| compound | symmetry | system | theory | remark | principal ¹⁷⁷Hf hyperfine value (smallest in size) [MHz] | principal ¹⁷⁷Hf hyperfine value (middle in size) [MHz] | principal ¹⁷⁷Hf hyperfine value (largest in size) [MHz] |
|---|---|---|---|---|---|---|---|
| monoclinic HfO2 | P21/c | F on O's site next to Sc on Hf's site, charge -1, spin 1/2, on the O site with 3 Hf at a mean 2.08 Å, about C1 symmetry, nucleus: Hf with 7 O at 2.07 to 2.24 Å, 3.22 Å from the atom with the most spin | HSE06 | hardly checked against measurements for such a metal; the orbital term is left out, and may be large; the isotropic part lacks core polarization | -7.15 | -23.3 | -25.2 |